Calculated properties

K6VAsTe3 [P63mc] by r²SCANh -> calculated band gap 1.59 eV
K2PtCl5 [P4/mmm] by HSEsol -> calculated band gap 0.73 eV
K<sub>2</sub>Na<sub>5</sub>O<sub>2</sub>I<sub>3</sub> [I4/mmm, no. 139] by HSE06 -> calculated band gap 3.35 eV
BaCa2F6 [I4/mmm] by r2SCAN -> calculated band gap 6.87 eV
Ba2CdWO6 [C2/m] by HSE06 -> calculated band gap 4.69 eV
Gd2BeO4 [Pnma] by r2SCAN -> calculated band gap 3.46 eV
Sr<sub>2</sub>PaN<sub>2</sub> [P-3m1, no. 164] by vdW-DF-cx -> calculated band gap 0.00 eV
CaCuSc(CN2)3 [P63] by r²SCANh -> calculated band gap 2.92 eV
AgHgSI [Pmma, no. 51] by PBE -> calculated band gap 1.12 eV
CaAl3GeS5 [P-3m1] by HSE06 -> calculated band gap 1.05 eV
Ba2BiF [Cmce] by r2SCAN -> calculated band gap 0.92 eV
Ga<sub>2</sub>HfTe<sub>4</sub> [R-3m, no. 166] by HSE06 -> calculated band gap 0.45 eV
Rb2SbBrCl4 [P1] by HSE06 -> calculated band gap 4.12 eV
KTaB<sub>2</sub>O<sub>6</sub> [Pmn2<sub>1</sub>, no. 31] by HSE06 -> calculated band gap 5.29 eV
Ba<sub>3</sub>BiBr<sub>3</sub> [Pm-3m, no. 221] by HSE06 -> calculated band gap 1.48 eV
ordered Mg<sub>0.3</sub>Zn<sub>0.7</sub>Te [P-4m2, no. 115] by HSE06 -> calculated band gap 2.41 eV